Calculated properties

We ran ωB97X-D3(BJ) on gaseous ScCl3(PMe3)⁻ (doublet, anion of: trichloro(trimethylphosphine)scandium) and found that its maximum Hirshfeld N_α − N_β on one Cl atom is 0.03 and its Hirshfeld spin density on the trimethylphosphine ligand is 0.13.